Compound, Space group, Functional, Energy loss at the strongest EEL peak by time-dependent density functional theory [eV]
Re7Tc2, R-3m, time-dependent LDA, 28.6
Li2S, Pnma, time-dependent LDA, 17.3
orthorhombic AlOs2Si, "Pmma, orthorhombic", time-dependent r2SCAN, 25.1
orthorhombic lithium hydrogen sulfide, "Ama2, orthorhombic", time-dependent LDA, 18.3
Li3Cl, P63/m, time-dependent LDA, 7.7
tetragonal PbLi2SiS4, "I-42m, tetragonal", time-dependent LDA, 18.1
V2CP MAX phase, P63/mmc, time-dependent LDA, 23.3
orthorhombic AlHS2, "Pmn21, orthorhombic", time-dependent LDA, 19.3
tetragonal BeIrOsRu, "P4mm, tetragonal", time-dependent r2SCAN, 30.2